Computed values

| Crystal | Symmetry | Theory | Shortest Os nearest-neighbour distance [Å] | Distance from Os to its farthest first-shell neighbor [Å] |
|---|---|---|---|---|
| OsFe3B4 | Pm | DFT (PBE) | 2.181 | 2.283 |
| monoclinic OsIrSe₄ | P2/m, No. 10 | rVV10 | 2.527 | 2.540 |